{"compound": "gaseous (CH3)3CNNH2", "method": "ωB97M-V//ωB97X-D3(BJ)", "remark": "not checked against measurements", "IE_ad [eV]": 6.54}
{"compound": "an isolated pair of neutral F and Re atoms", "system": "lowest electronic state found, relative to the separate atoms", "method": "scalar-relativistic Hartree-Fock", "remark": "not checked against measurements; lacks spin-orbit coupling, which matters here", "interaction potential at an internuclear distance of 0.8 Å [eV]": 169.0, "interaction potential at an internuclear distance of 0.9 Å [eV]": 99.46, "interaction potential at an internuclear distance of 1 Å [eV]": 59.74, "interaction potential at an internuclear distance of 1.1 Å [eV]": 36.00, "interaction potential at an internuclear distance of 1.2 Å [eV]": 21.49, "interaction potential at an internuclear distance of 1.3 Å [eV]": 12.54}
{"compound": "bare Cu2O(111)", "system": "ordered monolayer of the thiol C12H23F3S (R-SH → RS* + H*, R = 12,12,12-trifluorododecyl, H* on a surface anion), 2.15 molecules per nm², 2 per cell", "method": "rev-vdW-DF2", "remark": "this kind of calculation missed its lab check; such tilts were far too large; a non-stoichiometric surface may be more stable; includes a rearrangement of the surface", "avg. tail tilt vs. surface normal [°]": 67.5}
{"compound": "isolated neutral Kr–Lu atom pair", "system": "CM-frame energies, classical scattering off the repulsive wall of the lowest electronic state found", "method": "scalar-relativistic r2SCAN", "remark": "not checked against measurements", "momentum transfer cross-section σ_mt at a collision energy of 100 eV [Å²]": 5.10, "momentum transfer cross-section σ_mt at a collision energy of 300 eV [Å²]": 3.17, "momentum transfer cross-section σ_mt at a collision energy of 1000 eV [Å²]": 1.75, "momentum transfer cross-section σ_mt at a collision energy of 3000 eV [Å²]": 0.977}